monoclinic F3 Mo1 O1 (Cm); r²SCAN+U+rVV10 and HSE06 (remark: signs depend on the cell's orientation); piezoelectric tensor component e11: 1.98 C/m2; piezoelectric tensor component e12: -0.18 C/m2; piezoelectric tensor component e13: 2.08 C/m2; piezoelectric tensor component e15: -1.48 C/m2; piezoelectric tensor component e24: 0.01 C/m2; piezoelectric tensor component e26: -0.10 C/m2
Mg2Si2As3P (C2); r2SCAN (remark: signs depend on the cell's orientation); piezoelectric tensor component e34: 0.12 C/m2; piezoelectric tensor component e36: 0.03 C/m2
MgCdS2 (R3m); r2SCAN (remark: signs depend on the cell's orientation); piezoelectric tensor component e15: 0.15 C/m2; piezoelectric tensor component e22: 0.25 C/m2; piezoelectric tensor component e31: 0.17 C/m2; piezoelectric tensor component e33: -0.36 C/m2
triclinic Mn1 O6 Sc2 V1 (P1); r²SCAN+U and HSE06 (remark: signs depend on the cell's orientation); piezoelectric tensor component e21: -0.17 C/m2; piezoelectric tensor component e22: 0.13 C/m2; piezoelectric tensor component e23: -0.09 C/m2; piezoelectric tensor component e24: 0.23 C/m2; piezoelectric tensor component e25: -0.11 C/m2; piezoelectric tensor component e26: 0.18 C/m2
hexagonal Br2 H12 Sr7 (P-6); r2SCAN (remark: signs depend on the cell's orientation); piezoelectric tensor component e11: 0.10 C/m2; piezoelectric tensor component e22: 0.07 C/m2
orthorhombic Ba1 K4 O9 Si3 (Ama2); r2SCAN (remark: signs depend on the cell's orientation); piezoelectric tensor component e15: 0.10 C/m2; piezoelectric tensor component e24: 0.17 C/m2; piezoelectric tensor component e31: -0.01 C/m2; piezoelectric tensor component e32: 0.21 C/m2; piezoelectric tensor component e33: -0.27 C/m2
trigonal F1 Rh1 S1 (P3m1); r²SCAN+rVV10 and r²SCAN (remark: signs depend on the cell's orientation); piezoelectric tensor component e15: 0.11 C/m2; piezoelectric tensor component e22: 0.09 C/m2; piezoelectric tensor component e31: -0.58 C/m2; piezoelectric tensor component e33: -0.28 C/m2
monoclinic Se4 Sn3 Sr1 (Pm); r²SCAN+rVV10 and r²SCAN (remark: signs depend on the cell's orientation); piezoelectric tensor component e31: -0.36 C/m2; piezoelectric tensor component e32: -0.34 C/m2; piezoelectric tensor component e33: -0.77 C/m2; piezoelectric tensor component e35: 0.43 C/m2
orthorhombic Ba1 Mo1 O3 (C2221); r²SCAN+U and PBEsol+U (remark: signs depend on the cell's orientation); piezoelectric tensor component e14: 0.10 C/m2; piezoelectric tensor component e25: 0.31 C/m2; piezoelectric tensor component e36: 0.10 C/m2
tetragonal Fe1 O6 Sb1 V1 (P42nm); r²SCAN+U and HSE06 (remark: signs depend on the cell's orientation); piezoelectric tensor component e15: 0.03 C/m2; piezoelectric tensor component e31: 0.19 C/m2; piezoelectric tensor component e33: 0.35 C/m2
ScSbSe3 (R3m); r²SCAN+rVV10 and r²SCAN (remark: signs depend on the cell's orientation); piezoelectric tensor component e15: 0.48 C/m2; piezoelectric tensor component e22: 1.23 C/m2; piezoelectric tensor component e31: 0.51 C/m2; piezoelectric tensor component e33: 0.82 C/m2
tetragonal Ag2 Al1 B1 O4 (I-4); r2SCAN (remark: signs depend on the cell's orientation); piezoelectric tensor component e14: 0.27 C/m2; piezoelectric tensor component e15: -0.31 C/m2; piezoelectric tensor component e31: -0.60 C/m2; piezoelectric tensor component e36: 0.02 C/m2